Computed values

Formula; Symmetry; Theory; Result
Mg(HSeO₃)₂ (magnesium hydrogen selenite); P2₁/c; r2SCAN meta-GGA; "slope of Eg versus pressure -31.7 meV/GPa; theoretical volume deformation potential of the band gap aV 1.32 eV; theoretical aV (lowest direct gap) 1.34 eV; bulk modulus B 41.6 GPa"
AgMgGaTe₃ (silver magnesium gallium telluride); Cm; r2SCAN+rVV10; "shear modulus 14.1 GPa; Young's modulus 38.3 GPa; lateral contraction ratio ν 0.36; volumetric mass density 5.17 g/cm^3; bulk modulus B 44.2 GPa; Ranganathan–Ostoja-Starzewski anisotropy index 1.1"
V₃MnGa intermetallic; C2/m; r2SCAN meta-GGA; "4p-projected electron count per Ga site in the occupied bands 2.7; Ga 4p-band center vs. EF (occupied states) -3.10 eV"
Ho₂RhGe₂ (holmium rhodium germanide); C2/m; r2SCAN meta-GGA; "interband contribution to ε2 at 0.5 eV 39; interband contribution to ε2 at 0.75 eV 32; interband contribution to ε2 at 1 eV 27; interband contribution to ε2 at 1.25 eV 21; interband contribution to ε2 at 1.5 eV 18; interband contribution to ε2 at 2 eV 16"